Simulation summary

Task: estimate the r2SCAN result for AuSc (#221).
Answer: lightness (L*) 63, a* 18, colour coordinate b* 7 and CIELAB chroma 19

Task: estimate the r2SCAN+rVV10 result for SnLiCsSe<sub>2</sub> (#12).
Answer: electric field gradient V<sub>zz</sub> at Cs -8.11 ×10²¹ V/m², asymmetry parameter of the electric field gradient at Cs 0.54, modulus of the cesium nuclear quadrupole coupling e²Qq/h 0.673 MHz, highest-frequency Cs NQR line 0.140 MHz, electric field gradient V<sub>zz</sub> at Li -0.047 ×10²¹ V/m² and asymmetry parameter of the electric field gradient at Li 0.32

Q: What does r2SCAN give for AuCoTa (#63)?
A: The orbital-resolved DOS at E<sub>F</sub> for Ta 5d (eV⁻¹ per Ta atom) is 0.49, the orbital-resolved DOS at E<sub>F</sub> for Co 3d (eV⁻¹ per Co atom) is 0.32 and the orbital-resolved DOS at E<sub>F</sub> for Au 5d (eV⁻¹ per Au atom) is 0.060.

Task: estimate the r2SCAN result for LiAlSi<sub>2</sub>O<sub>6</sub>·H<sub>2</sub>O (#1).
Answer: electron DOS effective mass 0.52 m_e, effective density of states for electrons at T = 300 K 9.5e+18 cm^-3, energy separation between the two lowest conduction bands 2.34 eV, valence-band hole effective mass 4.6 m_e, m*<sub>DOS</sub>,h 5.3 m_e and valence band effective density of states N<sub>v</sub> at 300 K 3.1e+20 cm^-3

Q: What does r2SCAN shifted to the HSE06 gap give for Mo<sub>2</sub>MnMgN<sub>4</sub> (#13)?
A: The static refractive index n(0) is 3.43, the high-frequency dielectric constant is 11.7, the real part of the complex refractive index at 589 nm is 3.94, the zero-frequency electronic birefringence Δn(0) is 0.475, the birefringence (λ = 589 nm) is 0.589 and the direct absorption onset at α = 1 μm⁻¹ is 1.90 eV.

Task: estimate the r2SCAN + spin-orbit coupling result for Ga<sub>2</sub>PdRh<sub>4</sub>Sc (#123).
Answer: magnetocrystalline anisotropy constant 0.46 MJ/m³, MAE 0.066 meV per magnetic atom and spin-only magnetisation 0.12 T

Task: estimate the r2SCAN result for monoclinic CoGe (C2/m).
Answer: volume 13.0 Å3/atom

Task: estimate the r2SCAN result for AuAg<sub>3</sub>Sc (#8) (remark: metallic, and in good metals electrons carry most of the heat).
Answer: Pugh's ductility index (B/G) 2.68, compressional wave velocity 3.98 km s⁻¹, transverse elastic wave velocity v<sub>t</sub> 1.99 km s⁻¹, Debye velocity 2.23 km s⁻¹, Debye characteristic temperature 255 K and minimal lattice thermal conductivity (k<sub>min</sub>) 0.65 W m⁻¹ K⁻¹